Computed values

CsCdGaBr₄ (space group P2₁/m) by r²SCAN+rVV10 => atomic volume 34.5 Å^3/atom